DFT results

compound & symmetry & case & functional & calculated E$_g$ (direct) [eV] \\
\hline
Al2GaNP2 & P3m1 & (11-20) surface, 7.3 Å film & HSE03 & 2.091 \\